a single gallium atom on the (0001) face of hafnium was studied in GGA-PBEsol (remark: the same calculation in r2SCAN+rVV10 missed its lab check on barriers), where its lowest hopping diffusion barrier equals 0.252 eV.
Within GGA-PBEsol, a lone O adatom on an octahedrally coordinated (1T) PtS2 monolayer (remark: the same calculation in r2SCAN+rVV10 missed its lab check on barriers) is found to have a lowest hopping diffusion barrier of 2.291 eV.
a single Ir adatom on uncoated ZrN(100) was studied in r2SCAN+rVV10 (remark: this method missed its lab check on barriers; the program warned about an electronic state), where its lowest hopping diffusion barrier equals 0.817 eV.
Within RPBE, a single Rh adatom on Nb(110) (remark: the same calculation in r2SCAN+rVV10 missed its lab check on barriers) is found to have a lowest hopping diffusion barrier of 0.473 eV.
Within r2SCAN+rVV10, a single Mn atom adsorbed on the Al(111) surface at a biaxial tensile strain of 1.5% (remark: not checked against measurements) is found to have a lowest hopping diffusion barrier of 0.044 eV.
a single Zn adatom on 1L h-BN was studied in rev-vdW-DF2 (remark: the same calculation in r2SCAN+rVV10 missed its lab check on barriers; a barrier under about 0.01 eV isn't resolved), where its lowest hopping diffusion barrier equals 0.002 eV.
Within GGA-PBEsol, isolated Na_ad on H:Si(100)-(2×1) (one Si–H bond per dimer atom) (remark: the same calculation in r2SCAN+rVV10 missed its lab check on barriers) is found to have a lowest hopping diffusion barrier of 0.044 eV and an Ea for hopping along the second-fastest diffusion direction of 0.325 eV.
a single fluorine atom on the (100) face of rhodium was studied in r2SCAN+rVV10 (remark: this method missed its lab check on barriers; the program warned about an electronic state), where its lowest hopping diffusion barrier equals 0.150 eV.
isolated Mo_ad on Pt(111) with a 1/4 ML S adlayer was studied in RPBE (remark: not checked against measurements; the adatom is metastable, as it's lower once it enters or rearranges the surface; it has partly or wholly broken a bond of the surface; the added element's arrangement is assumed), where its lowest hopping diffusion barrier equals 0.470 eV.
a lone Sb adatom on an octahedrally coordinated (1T) SnS2 monolayer was studied in GGA-PBEsol (remark: the same calculation in r2SCAN+rVV10 missed its lab check on barriers), where its lowest hopping diffusion barrier equals 0.276 eV.
Within rev-vdW-DF2, a lone Ni adatom on an octahedrally coordinated (1T) ZrS2 monolayer (remark: the same calculation in r2SCAN+rVV10 missed its lab check on barriers) is found to have a lowest hopping diffusion barrier of 1.016 eV.
a single H atom adsorbed on monolayer MoTe2 was studied in r2SCAN+rVV10 (remark: this method missed its lab check on barriers; the program warned about an electronic state; may depend on the cell and k-mesh), where its lowest hopping diffusion barrier equals 1.051 eV.
Within RPBE, a lone W adatom on the Bi-alloyed Cu(111) surface, with Bi in 25% of top-layer sites (remark: not checked against measurements; the adatom is metastable, as it's lower once it enters or rearranges the surface; functionals disagree on its spin; the added element's arrangement is assumed) is found to have a lowest hopping diffusion barrier of 0.665 eV.
a single Bi adatom on W(211) was studied in r2SCAN+rVV10 (remark: this method missed its lab check on barriers; the program warned about an electronic state; the slab's magnetism may be an artefact), where its lowest hopping diffusion barrier equals 0.355 eV and its Ea for hopping along the second-fastest diffusion direction equals 1.326 eV.
Within GGA-PBEsol, a single Cu adatom on monolayer WS2 (remark: the same calculation in r2SCAN+rVV10 missed its lab check on barriers) is found to have a lowest hopping diffusion barrier of 0.286 eV.
Within GGA-PBEsol, a single antimony atom on the (100) face of iridium (remark: the same calculation in r2SCAN+rVV10 missed its lab check on barriers) is found to have a lowest hopping diffusion barrier of 1.099 eV.